Calculated properties

## O vacancy in a stack of monoclinic HfO$_2$(001) sandwiched between TiN(111) electrodes, N = 6.3×10¹³ cm⁻², 2.1 Å from the electrode's outermost plane at interface 1, site with 2 Hf and 1 Ti bonds
LAK results
remark: one site in one model; only its sign was checked against measurements
shift of the electron barrier (positive if the effective work function rises): -0.04 eV